DFT results

According to r2SCAN, Sn2Ge3C5Si2 (space group P1) (remark: doubtful: the cell and its end members may not have kept one structure) has an enthalpy of mixing ΔH_mix from the Cm end members SnGe4Si and SnC4Si of 104.6 meV per atom.
At the PBEsol level, hexagonal MgAl5 (space group P-6m2) shows a calculated band gap E_g of 0.00 eV.
According to SOGGA, trigonal ScIn2N3 (space group P-3m1) has a heat of formation of -0.59 eV/atom.
At the HSE06 level, tetragonal Cd4HgS5 (space group I-4m2) shows a volume per atom of 25.6 Å³/atom.